Calculated properties

Bi<sub>2</sub>Al<sub>4</sub>O<sub>9</sub> in Pbam
functional: r²SCAN
average phonon frequency of the Bi atoms: 116 cm⁻¹
average phonon frequency of the Al atoms: 447 cm⁻¹
average phonon frequency of the O atoms: 479 cm⁻¹

BiGeSbO<sub>6</sub> in P312, at 300 kelvin
functional: r²SCAN
phonon frequency below which 50% of the heat is carried: 70 cm⁻¹
phonon frequency below which 90% of the heat is carried: 311 cm⁻¹

Ba2SrTe3 in P-3m1, at 600 K
functional: r2SCAN+rVV10
cubic force at classical thermal amplitudes (% of harmonic): 28
percentage contribution of four-phonon processes to the scattering of heat-carrying phonons: 24
percentage of κ<sub>lat</sub> carried by phonon coherences: 7

Cs<sub>2</sub>P<sub>2</sub>Se<sub>6</sub> in Immm, at 300 kelvin
functional: r2SCAN+rVV10
cubic force at classical thermal amplitudes (% of harmonic): 21
percentage contribution of four-phonon processes to the scattering of heat-carrying phonons: 18
percentage of κ<sub>lat</sub> carried by phonon coherences: 14